Cp adsorbed on Ru(10-11) | rev-vdW-DF2 | shortest C-Ru distance (adsorbate C, surface Ru) 2.16 Å | maximum C-C bond length within the adsorbate 1.49 Å